diamond cubic Si (space group No. 227), C_Si–Au_Si center, charge -1, C3v symmetry, local vibrational mode: the only one, 2-fold degenerate by PBEsol at r²SCAN's lattice → harmonic frequency calculated in the 64-atom host supercell with one k-point 690 cm^-1